Simulation summary

Compound; Case; Functional; Remark; Thermochemical threshold energy at 0 K [eV]
process CHBrI2(g) + e⁻ → CBrI2(g) + H⁺(g) + 2e⁻; -; r2SCAN-D4//ωB97X-D3(BJ); -; 17.26
dissociative electron attachment to gas-phase SeHBr yielding H⁻ and SeBr; -; B2GP-PLYP-D3(BJ)//ωB97X-D3(BJ); not checked against measurements; 2.37
gas-phase dissociative electron attachment e⁻ + Mo(NtBu) → Mo + NtBu⁻; -; CCSD(T)//ωB97X-D3(BJ); "not checked against measurements; some of this molecule's thresholds have a large triples correction; a ground state's spin is unsure; spin-contaminated"; 3.43
gas-phase dissociative ionization e⁻ + W(NtBu)2(NMe2)2 → W(NtBu)2(NMe2)⁺ + NMe2 + 2 e⁻; -; PBE0-D3(BJ)//ωB97X-D3(BJ); not checked against measurements; 10.05
gas-phase dissociative ionization e⁻ + In(iPr)3 → In(iPr)2 + iPr⁺ + 2 e⁻; -; B2GP-PLYP-D3(BJ)//ωB97X-D3(BJ); not checked against measurements; 9.52
gas-phase ion-pair formation e⁻ + ZnMeF → ZnF⁻ + CH3⁺ + e⁻; -; ωB97M-V//ωB97X-D3(BJ); not checked against measurements; 11.05
reaction RuOBr3(g) + e⁻ → RuBr3⁺(g) + O⁻(g) + e⁻; -; PBE0-D3(BJ)//ωB97X-D3(BJ); "not checked against measurements; a ground state's spin is unsure"; 11.78
dissociative electron attachment to gas-phase CI yielding I⁻ and C; -; CCSD(T)//ωB97X-D3(BJ); not checked against measurements; -0.30
gas-phase ion-pair formation e⁻ + MoCpH → MoCp⁺ + H⁻ + e⁻; -; PBE0-D3(BJ)//ωB97X-D3(BJ); "not checked against measurements; a ground state's spin is unsure"; 8.20
gas-phase dissociative ionization e⁻ + InMe(OiPr) → InMe + OiPr⁺ (rearranged) + 2 e⁻; -; CCSD(T)//ωB97X-D3(BJ); not checked against measurements; 7.63
O-atom loss on electron ionization of gaseous S(O)H2 (products: H2S⁺ + O + 2 e⁻); -; CCSD(T)//ωB97X-D3(BJ); not checked against measurements; 13.07
dissociative electron attachment to gas-phase MoO2I yielding I⁻ and MoO2; -; r2SCAN-D4//ωB97X-D3(BJ); not checked against measurements; 0.27
gas-phase DEA pathway from In(OH)2 to the fragment anion OH⁻ and its neutral counterpart In(OH); -; B2GP-PLYP-D3(BJ)//ωB97X-D3(BJ); not checked against measurements; -0.08
process H2NCH2CH2NH2(g) + e⁻ → NH2CH2CH2NH(g) + H⁺(g) + 2e⁻; parent molecule: ethylenediamine; r2SCAN-D4//ωB97X-D3(BJ); -; 17.57
gas-phase dissociative ionization e⁻ + InH2Ph → InH2⁺ + Ph + 2 e⁻; -; CCSD(T)//ωB97X-D3(BJ); not checked against measurements; 9.94
dissociative (e,2e) reaction of gas-phase FeI yielding Fe⁺ and atomic I; -; PBE0-D3(BJ)//ωB97X-D3(BJ); "not checked against measurements; includes a large, rough spin-orbit shift; a ground state's spin is unsure"; 10.08
H-atom loss on electron ionization of gaseous SnH(CF3) (products: Sn(CF3)⁺ + H + 2 e⁻); -; B2GP-PLYP-D3(BJ)//ωB97X-D3(BJ); not checked against measurements; 10.19
gas-phase dissociative electron attachment e⁻ + Fe(iPr-amd) → Fe⁻ + iPr-amd; iPr-amd: N,N'-diisopropylacetamidinato; PBE0-D3(BJ)//ωB97X-D3(BJ); "not checked against measurements; a ground state's spin is unsure"; 2.69
gas-phase dissociative ionization e⁻ + ZnEtI → ZnEt⁺ + I + 2 e⁻; -; CCSD(T)//ωB97X-D3(BJ); not checked against measurements; 10.42
gas-phase PtBr(CO)⁺ production via e⁻ + PtBr(CO)2 → PtBr(CO)⁺ + CO + 2e⁻; -; PBE0-D3(BJ)//ωB97X-D3(BJ); not checked against measurements; 10.82
the gas-phase ion-pair formation e⁻ + BH2(OtBu) → BH(OtBu)⁺ + H⁻ + e⁻; -; B2GP-PLYP-D3(BJ)//ωB97X-D3(BJ); not checked against measurements; 9.48
process InCl3(NH3)(g) + e⁻ → InCl2(NH3)(g) + Cl⁺(g) + 2e⁻; -; r2SCAN-D4//ωB97X-D3(BJ); not checked against measurements; 16.96
dissociative electron attachment to gas-phase GaOBr yielding Br⁻ and GaO; -; CCSD(T)//ωB97X-D3(BJ); not checked against measurements; -0.07
the gas-phase dissociative electron attachment e⁻ + SnF4(CO) → SnF3(CO)⁻ (as loosely held pieces) + F; -; B2GP-PLYP-D3(BJ)//ωB97X-D3(BJ); not checked against measurements; 0.44
gas-phase dissociative electron attachment e⁻ + SnMe3(O2CH) → SnMe3 + O2CH⁻; -; ωB97M-V//ωB97X-D3(BJ); not checked against measurements; 0.83
gas-phase dissociative electron attachment e⁻ + TiMeCl3 → TiCl3 + CH3⁻; -; B2GP-PLYP-D3(BJ)//ωB97X-D3(BJ); not checked against measurements; 2.36
gas-phase AsH2⁺ production via e⁻ + AsH2(SH) → AsH2⁺ + SH + 2e⁻; -; CCSD(T)//ωB97X-D3(BJ); not checked against measurements; 11.85
electron-induced ion-pair dissociation of gaseous Ru(C4H6)(CO)3 into CO⁺ and Ru(C4H6)(CO)2⁻; ligand: butadiene; r2SCAN-D4//ωB97X-D3(BJ); not checked against measurements; 14.28
gas-phase ion-pair formation e⁻ + GeH3(NHtBu) → GeH2(NHtBu)⁺ + H⁻ + e⁻; -; PBE0-D3(BJ)//ωB97X-D3(BJ); not checked against measurements; 9.06
F-atom loss on electron ionization of gaseous ReF4 (products: ReF3⁺ + F + 2 e⁻); -; PBE0-D3(BJ)//ωB97X-D3(BJ); not checked against measurements; 13.48
the gas-phase dissociative ionization e⁻ + AsH2(NHtBu) → AsH(NHtBu) + H⁺ + 2 e⁻; -; ωB97M-V//ωB97X-D3(BJ); not checked against measurements; 16.28
gas-phase GaF(OH)⁺ production via e⁻ + GaF(OH)2 → GaF(OH)⁺ + OH + 2e⁻; -; PBE0-D3(BJ)//ωB97X-D3(BJ); not checked against measurements; 12.64